Simulation summary

Task: estimate the GGA-PBEsol result for an isolated Ag adatom on Pt(111) under 1.5% biaxial tensile strain.
Answer: distance to the nearest Pt atom (at the easiest hop's saddle) 2.62 Å, height above the clean surface's outermost atom (at the easiest hop's saddle) 2.12 Å, Bader charge (at the easiest hop's saddle) 0.28 e and magnitude of its Hirshfeld spin moment (at the easiest hop's saddle) 0.00 μB

Task: estimate the HSE06 on r²SCAN geometries result for heavily titanium-doped 3C-SiC (F-43m, doping concentration 1.5×10²¹ cm⁻³, 3.12% C-site substitution) (neutral dopants in a periodic supercell, lattice constants fixed at the undoped r2SCAN values, 3m site symmetry, without SOC) (remark: not checked against measurements; the conduction band edge is ill-defined).
Answer: shift on doping of the lowest level into which the conduction band edge splits -1.154 eV, spectral weight of the lowest level into which the conduction band edge splits 7 %, shift on doping of the second-lowest level into which the conduction band edge splits -0.796 eV, spectral weight of the second-lowest level into which the conduction band edge splits 18 %, shift on doping of the third-lowest level into which the conduction band edge splits 0.171 eV and spectral weight of the third-lowest level into which the conduction band edge splits 56 %

Task: estimate the r²SCAN result for a Zn atom (bonded to 4 O; 3.69 Å from the defect) at an O vacancy (charge 0; the missing O was bonded to 2 Ga and 1 Zn; nearest metals Ga at 1.2 Å, Ga at 1.7 Å, Zn at 2.7 Å, Ga at 3.1 Å and Zn at 3.3 Å) in amorphous GaZnO_x (Ga/Zn = 1/1) (remark: not checked against measurements; a learned potential made the glass; with the core hole its sign may differ).
Answer: initial-state Zn 1s binding-energy shift (relative to its element's mean in the defect-free film) 0.21 eV and initial-state Zn 1s binding-energy shift (relative to the same atom without the defect) -0.11 eV

Task: estimate the PBEsol at r²SCAN's lattice result for the nickel–aluminum complex (Ni_i–Al_Si) in silicon (Si) (q = -1, point group Cs).
Answer: mean distance from Al to 2 Si neighbours (for the defect's Al, 64-site cell, one k-point) 2.392 Å

Task: estimate the ωB97M-V/SMD//B3LYP-D4 result for the wet-etch reaction in which aqueous HF2⁻ breaks the Si-Si bond of silicon modeled as a Si(SiH3)F2-SiH3 cluster (4 additional explicit H₂O, etchant at 1 mol L⁻¹, associative reaction path) (remark: this method missed its lab check).
Answer: Gibbs energy of the product complex relative to the separated reactants (25 °C) -141.0 kJ/mol

Q: What does r²SCAN+rVV10 give for the removal of one surface atom as Rh(g) on initially clean Rh(100) after adsorption of 7.0 S atoms per nm² (cell area 1.15 nm²) (remark: not checked against measurements; an upper bound; its electronic state is in doubt; r2SCAN+rVV10's magnetism here may be an artefact)?
A: The removal energy (at the easiest site found, with any ligands taken from the surface) is 7.25 eV.

Task: estimate the r²SCAN ΔSCF on r²SCAN+rVV10 geometries result for an F atom (bonded to C, and to Ti of the surface; one of 2 alike) of intact adsorbed hexafluorobutadiene on clean anatase TiO2(101) (coverage 0.86 × 10¹⁴ cm⁻²) (remark: its lab check passed, but had no case like this; at best metastable, as a reacted form is lower).
Answer: core-level F 1s binding energy (from the vacuum level of the adsorbate-free surface, calibrated to one measured line) 693.31 eV

Task: estimate the DD-PBE0 on HSE06 geometries result for Hf on Al's site next to Mg on Al's site in alpha-Al2O3 (R-3c) (charge -1, spin 1/2, about C3 symmetry, nucleus: O with 3 Al at 1.83 to 1.96 Å and 1 Hf at 2.05 Å, 2.05 Å from the atom with the most spin, mean of 3 alike).
Answer: isotropic ¹⁷O hyperfine coupling a 1.48 MHz, axial ¹⁷O hyperfine coupling b (A∥ = a + 2b) -3.31 MHz, quadrupole coupling eQVzz/h of ¹⁷O 2.64 MHz and net spin on the atom (in its Voronoi cell) 0.046 electrons

Task: estimate the r²SCAN+rVV10 on r²SCAN geometries result for one impact of a neutral 25 eV Ar atom on hydroxylated m-HfO2 (001) with bridging OH at 7.6 per nm² (incident along the normal, aimed at a point 0.1 Å from the highest Hf atom, on a line that passes 1.83 Å from O at the top and 1.78 Å from O 0.3 Å below the top, slab at 0 K) (remark: not checked against measurements; one trajectory, not a mean; too near zero to tell its sign).
Answer: lasting energy change (of the relaxed slab and whatever left it, at rest, over the untouched slab and the free projectile) 0.03 eV

Task: estimate the HSE06 on r²SCAN+rVV10 geometries result for substitutional Fe on the Ti site at the 180° domain wall lying in the (110) plane of tetragonal PbTiO3 (strained to match SrTiO3 in a and b, defect carrying charge -1 at (0.5, 0.5, 0.5) in units of the non-polar parent's lattice vectors, sheet density of one defect per 91 Å² of wall) (remark: not checked against measurements; may not be converged with the cell's length).
Answer: barrier for the same area of wall without the defect 0.432 eV

Task: estimate the rev-vdW-DF2 with spin-orbit coupling result for a bilayer of α-In2Se3-type In2Te3 (fourfold side up) on α-In2Se3-type In2Te3 (fourfold side down) in AbBcA BcAaB stacking (sites lettered from the bottom, anions in capitals) (remark: not checked against measurements; a layer's own planes slip at some shifts, so it may keep its form only by symmetry).
Answer: valence band maximum relative to the vacuum above (at Γ) -4.620 eV, share of the valence band maximum on layer 1 from the bottom 50 %, share of the valence band maximum on layer 2 from the bottom 50 %, conduction band minimum relative to the vacuum above (at Γ) -4.374 eV, share of the conduction band minimum on layer 1 from the bottom 50 % and share of the conduction band minimum on layer 2 from the bottom 50 %

Q: What does optB88-vdW//rev-vdW-DF2 give for cleavage of oxygen from surface-bound CH3CCHC(CH3)O, with CH3CCHCCH3 and O both staying adsorbed, on Ni2Al3(10-11) terminated by aluminum (remark: not checked against measurements)?
A: The reaction energy (each species adsorbed separately) is -1.63 eV.

Q: What does r²SCAN give for Be on B's site next to C on N's site in BN (F-43m) (charge 0) (remark: such values missed their lab check)?
A: The initial-state N 1s binding-energy shift from the perfect crystal (mean over 3 atoms 2.0 Å from the defect's centre) is -0.67 eV and the initial-state N 1s binding-energy shift from the perfect crystal (mean over 3 atoms 3.2 Å from the defect's centre) is 0.39 eV.

Task: estimate the RPBE on rescaled r²SCAN geometries result for a free-standing [111] nanowire (d = 0.96 nm) of OsAl (Pm-3m) (wire stoichiometry Al14Os14, 28 atoms in the 1D unit cell, temperature 300 K, axial current flow) (remark: not checked against measurements; functionals differ widely on its moments).
Answer: ballistic conductance 6.98 G₀, ballistic conductance per cross-sectional area 0.728 ×10¹⁵ S/m², ratio to the bulk's ballistic conductance per area 0.537, ratio to the bulk's conductivity (at the same constant relaxation time) 0.173 and share of the ballistic conductance in the majority spin channel 45 %

Task: estimate the RPBE//rev-vdW-DF2 result for the reaction CCHCHCHCO* → CHCHCHC* + CO* on Ir(100) (remark: not checked against measurements).
Answer: reaction energy (each species adsorbed separately) -1.16 eV

Task: estimate the r²SCAN+rVV10 result for an isolated Mg adatom on Al(110) (remark: this method missed its lab check on metal adatoms).
Answer: adsorption energy from the free atom (negative if bound) -1.810 eV

Q: What does r²SCAN on HSE06 geometries give for lead incorporated on the silicon sublattice (Pb_Si) in alpha-quartz silica (charge -1, spin 1/2, about C1 symmetry, nucleus: Si with 4 O at 1.57 to 1.63 Å, 3.39 Å from the atom with the most spin)?
A: The net spin on the atom (in its Voronoi cell) is 0.005 electrons.

Task: estimate the r²SCAN result for Ir3Ta(100) (Pm-3m) (Cu3Au-type structure, slab thickness 15.6 Å, 1×1 relaxed cell, spacing at the cut 1.95 Å, terminations Ir+Ta and Ir, Ir atom 1.86 Å deep below the top atom of the Ir-terminated surface).
Answer: outward displacement from the bulk site -0.03 Å, lateral displacement from the bulk site 0.00 Å, Bader charge -0.43 e and shortest Ir-Ir distance 2.693 Å

Q: What does HSE06 on r²SCAN geometries give for a Ga atom (bonded to 4 O; 3.87 Å from the defect) at an O vacancy (charge 0; the missing O was bonded to 3 Ga; nearest metals Ga at 1.4 Å, Ga at 1.5 Å, Ga at 2.8 Å, Ga at 3.4 Å and Ga at 3.6 Å) in amorphous GaZnO_x (Ga/Zn = 2/1) (remark: such values missed their lab check; a learned potential made the glass; includes a lasting rearrangement of the glass)?
A: The quadrupole coupling C_Q of ⁷¹Ga is 16.1 MHz.

Q: What does r²SCAN+rVV10//rev-vdW-DF2 give for the reaction AlI* → Al* + I* on Al-terminated D023-ZrAl3(110) (remark: the same calculation in rev-vdW-DF2 missed its lab check)?
A: The activation barrier from the adsorbed reactant is 0.29 eV and the energy of the transition state relative to the gas-phase reactant is -2.19 eV.

Task: estimate the HSE06 on r²SCAN geometries result for an O atom (bonded to 1 Ga and 2 Zn; 2.86 Å from the defect) at an O vacancy holding one H (charge +1; as H on metal; the missing O was bonded to 1 Ga and 3 Zn; nearest metals Zn at 1.8 Å, Zn at 1.9 Å, Zn at 2.8 Å, Ga at 3.0 Å and Zn at 3.2 Å) in amorphous Ga-Zn oxide (Ga:Zn = 1:2) (remark: such values missed their lab check; a learned potential made the glass; includes a lasting rearrangement of the glass).
Answer: quadrupole coupling C_Q of ¹⁷O 5.39 MHz

Task: estimate the HSE result for Hf on Ga's site next to a vacancy of Ga in zinc-blende GaP (F-43m) (in the lowest form on its migration path) (remark: a rival form or path lies close; not checked against measurements).
Answer: relaxation volume (charge -2, Fermi level at the valence band top) -6.6 Å³ and relaxation volume (charge -2, Fermi level at the conduction band bottom) -0.2 Å³

Q: What does ωB97M-V/SMD//B3LYP-D4 with 12 explicit outer waters give for [Ta(H3SiO4)2(OH)4]⁻ dissolved in water (octahedral, singlet, ligand bound by 2 O, protonated at O ×6; ligand, in any protonation state: silicate)?
A: The total intrinsic atomic orbital charge on the outer waters is 0.12 e.

Q: What does HSE give for silicon incorporated on the lanthanum sublattice (Si_La) in hexagonal lanthana (charge 0, spin 1/2, about Cs symmetry, nucleus: O with 4 La at 2.33 to 2.44 Å, 2.44 Å from the atom with the most spin, mean of 2 alike) (remark: this charge is never the stable one; probably depends on the cell's size)?
A: The isotropic ¹⁷O hyperfine coupling a is -2.52 MHz, the axial ¹⁷O hyperfine coupling b (A∥ = a + 2b) is -4.22 MHz, the quadrupole coupling eQVzz/h of ¹⁷O is 1.01 MHz, the field-gradient asymmetry η is 0.83, the net spin on the atom (in its Voronoi cell) is 0.080 electrons and the net p spin on the atom (in its PAW sphere) is 0.016 electrons.